formula; symmetry; system; theory; remark; trace of the relaxation volume tensor for q = -2, EF at the VBM [Å^3]; relaxation volume at charge -2, Fermi level at the bottom of the conduction band [Å^3]
monoclinic hafnium oxide; P2_1/c, monoclinic; strontium-tungsten pair (Sr_Hf–W_Hf), lowest-energy configuration for each charge state; r2SCAN; not checked against measurements; 13.5; 11.8